Computed values

1. amorphous In-Ga-Zn oxide (In:Ga:Zn = 2:3:1), Ga atom (bonded to 4 O; 3.95 Å from the defect) at interstitial H (charge -1; as H on metal; nearest metals Zn at 1.6 Å, Ga at 1.7 Å, Ga at 3.2 Å, Ga at 3.5 Å and Zn at 3.6 Å): r2SCAN (remark: such values missed their lab check; a learned potential made the glass; usually not the lowest form at this charge) ⁷¹Ga quadrupole coupling constant (C_Q) 17.7 MHz, η (EFG) 0.81
2. amorphous mixed oxide of indium, gallium and zinc in the atomic proportions 2:1:3, Ga atom (bonded to 5 O; 3.26 Å from the defect) at two interstitial H from a split H2 (charge 0; as one H on metal and a hydroxyl; the metals nearest to either H are Zn at 1.7 Å, Zn at 1.8 Å, Zn at 2.2 Å, In at 2.6 Å and In at 2.8 Å): r2SCAN (remark: such values missed their lab check; a learned potential made the glass) ⁷¹Ga quadrupole coupling constant (C_Q) -9.9 MHz, η (EFG) 0.53
3. amorphous Ga2O3, Ga atom (bonded to 5 O; 3.60 Å from the defect) at an O vacancy (charge 0; the missing O was bonded to 3 Ga; nearest metals Ga at 1.6 Å, Ga at 1.7 Å, Ga at 1.8 Å, Ga at 3.2 Å and Ga at 3.4 Å): HSE06 on r2SCAN geometries (remark: such values missed their lab check; a learned potential made the glass) ⁷¹Ga quadrupole coupling constant (C_Q) -13.6 MHz
4. amorphous Ga-Zn oxide (Ga:Zn = 1:1), Ga atom (neighbours O at 1.82, 1.84, 1.90 and 1.95 Å; nearest metal Ga at 3.06 Å; 2.1 Å from the defect) at an O vacancy (charge +2; the missing O was bonded to 2 Ga and 1 Zn; nearest metals Zn at 2.1 Å, Ga at 2.1 Å, Ga at 2.5 Å, Ga at 3.1 Å and Ga at 3.7 Å): HSE06 on r2SCAN geometries (remark: such values missed their lab check; a learned potential made the glass; includes a lasting rearrangement of the glass) ⁷¹Ga quadrupole coupling constant (C_Q) 26.2 MHz, η (EFG) 0.60
5. amorphous mixed oxide of indium, gallium and zinc in the atomic proportions 1:4:1, Ga atom (bonded to 4 O at 1.81 to 1.89 Å) (the highest in coupling of 4 such), pristine, quenched model 3: HSE06 on r2SCAN geometries (remark: such values missed their lab check; a learned potential made the glass) ⁷¹Ga quadrupole coupling constant (C_Q) 23.5 MHz
6. amorphous In-Ga-O with In:Ga = 1:5, Ga atom (bonded to 4 O; 3.34 Å from the defect) at an O vacancy (charge +2; the missing O was bonded to 1 In and 2 Ga; nearest metals In at 2.3 Å, Ga at 2.5 Å, Ga at 2.9 Å, Ga at 3.1 Å and Ga at 3.3 Å): LAK on r2SCAN geometries (remark: such values missed their lab check; a learned potential made the glass; includes a lasting rearrangement of the glass) ⁷¹Ga quadrupole coupling constant (C_Q) -15.9 MHz
7. amorphous Ga-Zn-O with Ga:Zn = 2:1, Ga atom (bonded to 4 O; 3.78 Å from the defect) at an O vacancy (charge +2; the missing O was bonded to 3 Ga; nearest metals Ga at 2.0 Å, Ga at 2.5 Å, Ga at 3.1 Å, Ga at 3.5 Å and Ga at 3.5 Å): HSE06 on r2SCAN geometries (remark: such values missed their lab check; a learned potential made the glass) ⁷¹Ga quadrupole coupling constant (C_Q) 18.3 MHz
8. amorphous In-Ga-O with In:Ga = 2:1, Ga atom (bonded to 4 O at 1.81 to 1.95 Å), pristine, quenched model 7: r2SCAN (remark: such values missed their lab check; a learned potential made the glass; the sign means little, as η is near 1) ⁷¹Ga quadrupole coupling constant (C_Q) 21.9 MHz, η (EFG) 0.98